B1 SrSe, +1.5% biaxial strain in the (001) plane by PET-OMat-S (machine-learned potential) -> average κ_L at 300 K 9.424 W m⁻¹ K⁻¹, in-plane (⊥ c) lattice thermal conductivity at 300 K 8.543 W m⁻¹ K⁻¹, lattice thermal conductivity κ_L along c at 300 K 11.19 W m⁻¹ K⁻¹, Tr(κ_L)/3 at 300 K with zero isotopic mass variance 9.846 W m⁻¹ K⁻¹